crystal, space group, case, method, calculated Eg [eV], experiment
PbGe4C, No. 156, -, DFT-HSE06, 0.00, -
AuAg2Rb3Cl6, No. 12, at the lattice parameters of K3Ag2AuCl6, DFT-HSE06, 4.91, -
AlPd2Y, No. 194, under 3 GPa, DFT-HSE06, 0.00, -
cubic gallium nitride, -, "uniaxial strain ∥ [111]: +3%, transverse dimensions constant", DFT-r2SCAN, 1.84, "unstrained GaN (cubic, F-43m): band gap = 3.3 eV"
Y3Zn2CdIn6, C2/m, -, optB88-vdW, 0.00, -
AlAg2MgBa, No. 44, -, DFT-HSE06, 0.00, -
Sc3Hf2ZrIr6, C2/m, -, DFT-PBEsol, 0.00, -
Pd4CdMgCa4, No. 12, -, DFT-PBEsol, 0.00, -
CdZnMgO3, No. 1, -, DFT-HSE06, 2.49, -
RuInAs, No. 189, at the lattice parameters of MgRuAs, N12-SX, 0.00, -
Cd5SnSe5Te, No. 156, at the lattice parameters of SnGe5Se5Te, HISS, 0.00, -
ZrPdAg, I4mm, -, DFT-HSE06, 0.00, -
Mg3BN3, P4/mmm, at 16 GPa, r²SCANh, 1.23, -
BiAuBa2, No. 225, at the lattice parameters of Ba2AuSb, M06-HF, 4.85, -
W3Si4, No. 139, sheared by +1.12% between the [110] and [001] axes, DFT-HSE06, 0.00, -
HgRhZr2, No. 123, -, MN12-SX, 0.00, -